Computed values

According to r²SCAN+rVV10, tetragonal RuO2(110) on tetragonal Cu2CdGeTe4(001) (remark: this method failed a lab check: work of separation) has a work of separation of 0.87 J/m².
According to r²SCAN+rVV10, tetragonal HfSiO4(101) on tetragonal ZrO2(100) has a work of separation of 2.35 J/m², a shortest distance across of 2.03 Å and an interface dipole of 0.41 eV.
At the r²SCAN+rVV10 level, P63/mmc Sr(0001) on I-42m Cu2HgGeS4(110) (remark: this method failed a lab check: work of separation) shows a work of separation of 2.60 J/m².
At the r²SCAN+rVV10 level, cubic V3Sn(100) on tetragonal ZrS(001) shows a work of separation of 1.96 J/m², a shortest distance across of 2.18 Å and a contact potential of 0.48 eV.
At the r²SCAN+rVV10 level, tetragonal RuO2(100) on tetragonal WO3(001) (remark: this method failed a lab check: work of separation) shows a work of separation of 0.65 J/m².
At the r²SCAN+rVV10 level, cubic K3AuO(110) on cubic La2Hf2O7(110) shows a work of separation of 0.92 J/m², a shortest distance across of 2.10 Å and an interface dipole of -1.37 eV.
At the r²SCAN+rVV10 level, hexagonal ZnS(0001)A on tetragonal TeO2(110) shows a work of separation of 0.95 J/m², a shortest distance across of 1.89 Å and an interface dipole of -0.03 eV.
According to r²SCAN+rVV10, cubic ZnTe(100) on tetragonal K2UO4(001) has a work of separation of 0.61 J/m², a shortest distance across of 1.97 Å and an interface dipole of 2.70 eV.
At the r²SCAN+rVV10 level, monoclinic Ca3WO6(001) on orthorhombic CuSbS2(001) shows a work of separation of 0.83 J/m², a shortest distance across of 1.93 Å and an interface dipole of -1.32 eV.
At the r²SCAN+rVV10 level, orthorhombic CoAsS(120) on hexagonal AgCoO2(10-10) shows a work of separation of 1.26 J/m², a shortest distance across of 1.75 Å and an interface dipole of -0.34 eV.
According to r²SCAN+rVV10, tetragonal W5Si3(100) on orthorhombic CdP2(010) (remark: this method failed a lab check: work of separation) has a work of separation of 2.08 J/m².
At the r²SCAN+rVV10 level, cubic SrPd2(100) on orthorhombic InVO4(011) (remark: this method failed a lab check: work of separation) shows a work of separation of 2.63 J/m².
According to r²SCAN+rVV10, Fm-3m ZrB12(110) on Fd-3m La2Zr2O7(110) (remark: this method failed a lab check: work of separation) has a work of separation of 1.67 J/m².
According to r²SCAN+rVV10, tetragonal TiGa3(112) on rhombohedral ZnPdF6(01-12) (remark: this method failed a lab check: work of separation) has a work of separation of 3.12 J/m².
According to r²SCAN+rVV10, Pmc21 AlInN2(100) [wurtzite (11-20)] on I4/mmm Ca4P2O(110) has a work of separation of 1.44 J/m², a shortest distance across of 2.30 Å and an interface dipole of 2.12 eV.
At the r²SCAN+rVV10 level, hexagonal BaAgP(10-12) on cubic TaRuSb(110) shows a work of separation of 1.99 J/m², a shortest distance across of 2.56 Å and an interface dipole of -1.33 eV.
According to r²SCAN+rVV10, cubic CoS2(100) on cubic Rh(100) has a work of separation of 2.49 J/m², a shortest distance across of 2.26 Å and a contact potential of -0.66 eV.
According to r²SCAN+rVV10, tetragonal HfSiS(001) on cubic ScSe(100) has a work of separation of 0.68 J/m², a shortest distance across of 2.56 Å and a contact potential of 1.71 eV.
According to r²SCAN+rVV10, tetragonal AlInAs2(112) [zincblende (110)] on orthorhombic LaYO3(100) has a work of separation of 1.65 J/m², a shortest distance across of 1.76 Å and an interface dipole of 1.36 eV.
At the r²SCAN+rVV10 level, Al(111) on MgF2(100) (rutile structure) (remark: this method failed a lab check: a work of adhesion's change between two substrates) shows a work of separation of 0.23 J/m², a work of adhesion (at most twice the metal's surface energy) of 0.23 J/m² and a contact angle of 141 degrees.
According to r²SCAN+rVV10, trigonal HfSe2(0001) on tetragonal AlGaAs2(112) [zincblende (110)] has a work of separation of 0.23 J/m², a shortest distance across of 3.55 Å and an interface dipole of 0.05 eV.
According to r²SCAN+rVV10, P4/mmm CoPt(101) on P63/mmc Nb4AlC3(0001) has a work of separation of 4.82 J/m², a shortest distance across of 2.54 Å and a contact potential of 0.43 eV.
At the r²SCAN+rVV10 level, Fm-3m CaS(100) on Pnma Sb2Se3(100) shows a work of separation of 0.32 J/m², a shortest distance across of 2.96 Å and an interface dipole of -0.20 eV.
According to r²SCAN+rVV10, SnSe(010) [Cmcm] on orthorhombic CuSbS2(001) has a work of separation of 0.44 J/m², a shortest distance across of 3.30 Å and an interface dipole of -0.10 eV.
At the r²SCAN+rVV10 level, Ir(111) on top of pseudobrookite-structured Ta3N5(011) (remark: this method failed its lab check) shows a work of separation of 1.91 J/m², a work of adhesion (at most twice the metal's surface energy) of 1.91 J/m² and a contact angle of 110 degrees.
According to r²SCAN+rVV10, Pb(001) on top of Li-terminated γ-LiAlO2-structured LiAlO2(101) (remark: this method failed a lab check: a work of adhesion's change between two substrates) has a work of separation of 0.32 J/m², a work of adhesion (at most twice the metal's surface energy) of 0.32 J/m² and a contact angle of 108 degrees.
According to r²SCAN+rVV10, F-43m CdTe(100) on P4/nmm PbBrF(001) has a work of separation of 0.19 J/m², a shortest distance across of 3.24 Å and an interface dipole of 0.15 eV.
According to r²SCAN+rVV10, tetragonal Sr2TiO4(001) on tetragonal TmOI(001) has a work of separation of 0.30 J/m², a shortest distance across of 3.62 Å and an interface dipole of 0.11 eV.
At the r²SCAN+rVV10 level, Pm-3m YAg(100) on Pmc21 ScAlN2(010) [wurtzite (10-10)] (remark: this method failed a lab check: work of separation) shows a work of separation of 1.93 J/m².
At the r²SCAN+rVV10 level, Ni(001) on top of Si3N4(0001) (α-silicon nitride type) (remark: this method failed its lab check) shows a work of separation of 2.81 J/m², a work of adhesion (at most twice the metal's surface energy) of 2.81 J/m² and a contact angle of 92 degrees.
At the r²SCAN+rVV10 level, Pm-3m Sc3InN(100) on Pm-3m BaNbO3(100) shows a work of separation of 2.44 J/m², a shortest distance across of 2.14 Å and a contact potential of 1.01 eV.
At the r²SCAN+rVV10 level, cubic Co2MnAl(110) on orthorhombic PtO2(100) (remark: this method failed a lab check: work of separation) shows a work of separation of 3.81 J/m².